Calculated properties

orthorhombic Hf3BN2 (No. 71) by r2SCAN+rVV10 -> electronic DOS in a window of about ±0.2 eV centered on the Fermi energy 0.206 states/eV per atom
MnCo (Pmma), at 4 GPa by DFT-r2SCAN -> electronic DOS in a window of about ±0.2 eV centered on the Fermi energy 0.812 states/eV per atom, mean Fermi speed 3.179 10⁵ m/s
ScZr3N (Pm-3m) by DFT-PBEsol -> electronic DOS in a window of about ±0.2 eV centered on the Fermi energy 0.940 states/eV per atom, isotropically averaged Drude plasma energy 3.721 eV, direction-averaged resistivity scaling figure of merit (ρ_0λ) 12.20 10⁻¹⁶ Ω m²
Ba2Pd3Ga (Pmm2) by DFT-r2SCAN -> electronic DOS in a window of about ±0.2 eV centered on the Fermi energy 0.445 states/eV per atom
tetragonal hafnium ruthenium silicide (HfRu2Si2) (No. 139), constrained to the HfNi2Si2 lattice by revTPSS -> electronic DOS in a window of about ±0.2 eV centered on the Fermi energy 0.619 states/eV per atom
cubic ScIr2In intermetallic (No. 225) by DFT-HSE06 -> electronic DOS in a window of about ±0.2 eV centered on the Fermi energy 0.096 states/eV per atom
cubic gadolinium scandium oxide (Gd3ScO) (No. 221), biaxially strained by +1.2% in the (001) plane by rMS-RPBEl (remark: not the ground state) -> electronic DOS in a window of about ±0.2 eV centered on the Fermi energy 0.938 states/eV per atom, spin polarization P close to the Fermi level -23.85 %, largest single-site spin moment (m_max) 6.986 μ_B
tetragonal PdIn2 intermetallic (No. 140), biaxially strained by +1.6% in the (100) plane by vdW-DF-cx -> electronic DOS in a window of about ±0.2 eV centered on the Fermi energy 0.387 states/eV per atom
tetragonal TiCuRhGa intermetallic (No. 119), constrained to the TiIrRhGa lattice by DFT-r2SCAN -> electronic DOS in a window of about ±0.2 eV centered on the Fermi energy 0.883 states/eV per atom, mean Fermi speed 1.996 10⁵ m/s, isotropically averaged Drude plasma energy 2.868 eV, ω_p (basal plane) 2.938 eV, c-axis Drude plasma frequency 2.722 eV, direction-averaged resistivity scaling figure of merit (ρ_0λ) 14.56 10⁻¹⁶ Ω m²
cubic Be2Au intermetallic (No. 227), constrained to the Be2Cu lattice by DFT-PBEsol -> electronic DOS in a window of about ±0.2 eV centered on the Fermi energy 0.108 states/eV per atom, isotropically averaged Drude plasma energy 6.463 eV, direction-averaged resistivity scaling figure of merit (ρ_0λ) 13.62 10⁻¹⁶ Ω m²
YTi2N3 (I4/mmm), at 6 GPa by DFT-r2SCAN -> electronic DOS in a window of about ±0.2 eV centered on the Fermi energy 0.390 states/eV per atom
monoclinic ordered Zr0.5Ti0.5GeSi (No. 5) by DFT-HSE06 -> electronic DOS in a window of about ±0.2 eV centered on the Fermi energy 0.299 states/eV per atom
rhombohedral Nb5V2 intermetallic (No. 166) by HISS -> electronic DOS in a window of about ±0.2 eV centered on the Fermi energy 1.071 states/eV per atom
tetragonal ordered Hf1.5Zr0.5Sn (No. 115), -1.5% biaxial strain in (001), no Poisson relaxation by DFT-PBEsol -> electronic DOS in a window of about ±0.2 eV centered on the Fermi energy 0.636 states/eV per atom, E_strain 7.299 meV atom⁻¹, ⟨σ_∥⟩ (tension positive) -3.641 GPa
TiAl6 (C2/m) by r2SCAN+SOC -> electronic DOS in a window of about ±0.2 eV centered on the Fermi energy 0.616 states/eV per atom
trigonal CdSn2Se2Te (No. 156), biaxially strained by -1.5% in the (0001) plane by r2SCAN-L -> electronic DOS in a window of about ±0.2 eV centered on the Fermi energy 0.037 states/eV per atom, E_strain 3.660 meV atom⁻¹, ⟨σ_∥⟩ (tension positive) -1.117 GPa